{"compound": "orthorhombic BaMgIn2Ge", "space_group": "Imm2, no. 44", "method": "PBEsol", "lowest zone-center optical phonon frequency (negative if imaginary) [cm⁻¹]": 15.61, "electron-phonon interaction constant lambda": 0.629, "electron mean free path at 300 K [nm]": 3.643}
{"compound": "cubic MgScPtRh", "space_group": "F-43m, no. 216", "method": "PBEsol", "volume per atom [A^3/atom]": 15.7}
{"compound": "TaRuCoAl", "space_group": "P4mm", "method": "PET-OMat-S (machine-learned potential)", "volume per atom [A^3/atom]": 14.1}
{"compound": "rhombohedral LaSbO3", "space_group": "R3m, no. 160", "method": "r2SCAN", "remark": "doubtful", "hole effective mass mh* harmonically averaged over directions [mₑ]": 2.571}
{"compound": "CuPt-ordered GaAlAs2", "system": "(0001) in-plane biaxial strain of +1.5%, no out-of-plane cell relaxation", "method": "evGW0@r2SCAN", "calculated lowest direct bandgap [eV]": 1.664}
{"compound": "rhombohedral In3AlSb4", "space_group": "R3m, no. 160", "method": "DD-r2SCANH", "calculated lowest direct bandgap [eV]": 0.678}
{"compound": "tetragonal Hg4SSeTe2", "space_group": "I-42m, no. 121", "method": "r2SCAN", "remark": "without LO-TO splitting", "highest phonon wavenumber at q = 0 (without LO–TO splitting) [cm⁻¹]": 228}
{"compound": "tetragonal PdNiGa2", "space_group": "P4/mmm, no. 123", "method": "LDA", "remark": "doubtful: it includes the strain energy of another functional's geometry", "heat of formation [eV per atom]": -0.48}
{"compound": "cubic FePbF6", "space_group": "Fm-3m, no. 225", "method": "r2SCAN", "volume per atom [A^3/atom]": 18.0}
{"compound": "Au2PdCuIn2", "space_group": "P-4m2", "method": "HSE06", "calculated band gap [eV]": 0.00}
{"compound": "trigonal TiCr5Se6", "space_group": "P-31m, no. 162", "method": "LDA", "remark": "doubtful", "calculated band gap [eV]": 0.00}
{"compound": "tetragonal Ca4PbTe5", "space_group": "I4/mmm, no. 139", "system": "under 2 GPa pressure", "method": "PBEsol", "lowest zone-center optical phonon frequency (negative if imaginary) [cm⁻¹]": 26.06}
{"compound": "monoclinic AlGa4N4P", "space_group": "Cm, no. 8", "method": "HSE06", "calculated band gap [eV]": 0.81}
{"compound": "tetragonal BaIrGe", "space_group": "P4/nmm, no. 129", "method": "WC", "calculated band gap [eV]": 0.00}
{"compound": "orthorhombic Ga3AlP2Sb2", "space_group": "Cmm2, no. 35", "method": "MGGAC", "calculated lowest direct bandgap [eV]": 1.187}
{"compound": "tetragonal BaRuAs", "space_group": "P4/nmm, no. 129", "system": "+1% (001) biaxial strain", "method": "PBEsol", "calculated band gap [eV]": 0.00}